substrate-free Hf₀.₅Zr₀.₅O₂ film 3 cation layers thick, cut parallel to the (101) plane of the monoclinic P21/c crystal, alternating Hf and Zr planes, bare surfaces by r²SCAN+rVV10 (remark: not checked against measurements; the film left that phase as it relaxed, and what it became depends on the search) => average bond length in cation layer 1 from the surface with the higher vacuum level 2.025 Å, average bond length in cation layer 2 from the surface with the higher vacuum level 2.058 Å, average bond length in cation layer 3 from the surface with the higher vacuum level 2.031 Å
a free-standing (001) film of 6 cation layers cut from polar orthorhombic (Pca21) HfO2, polar axis c, at +3% biaxial strain, with 1 × (OH⁻ added on the positive face and H⁺ added on the negative face) per 28 Å² cell by r²SCAN+rVV10 (remark: not checked against measurements) => average bond distance in metal layer 1 counting from the positively polarised surface 2.088 Å, average bond distance in metal layer 2 counting from the positively polarised surface 2.161 Å, average bond distance in metal layer 3 counting from the positively polarised surface 2.155 Å, average bond distance in metal layer 4 counting from the positively polarised surface 2.154 Å, average bond distance in metal layer 5 counting from the positively polarised surface 2.137 Å, average bond distance in metal layer 6 counting from the positively polarised surface 2.112 Å
unsupported 4-cation-layer ZrO₂ (001) slab cleaved from the antipolar Pbca phase, indexing cell: 10.1 × 5.3 × 5.1 Å, adsorbates: none by r²SCAN+rVV10 (remark: not checked against measurements; it may have no barrier to the lower form; only metastable) => avg. bond length (cation layer no. 1 from the surface, top/bottom avg.) 2.065 Å, avg. bond length (cation layer no. 2 from the surface, top/bottom avg.) 2.148 Å
unsupported ultrathin film of rutile-phase TiO₂ (P42/mnm) consisting of 6 cation planes parallel to (100), 3 adsorbed NH₃ per face in a 2×2 cell (54 Å²) by r²SCAN+rVV10 (remark: not checked against measurements) => avg. bond length (cation layer no. 1 from the surface, top/bottom avg.) 1.931 Å, avg. bond length (cation layer no. 2 from the surface, top/bottom avg.) 1.945 Å, avg. bond length (cation layer no. 3 from the surface, top/bottom avg.) 1.951 Å
a free-standing (0001) film of 5 cation layers cut from layered hexagonal (P63/mmc) GaN, indexed on a 3.3 × 3.3 × 4.7 Å cell, bare by r²SCAN+rVV10 (remark: not checked against measurements) => avg. bond length (cation layer no. 1 from the surface, top/bottom avg.) 1.933 Å, avg. bond length (cation layer no. 2 from the surface, top/bottom avg.) 1.942 Å, avg. bond length (cation layer no. 3 from the surface, top/bottom avg.) 1.940 Å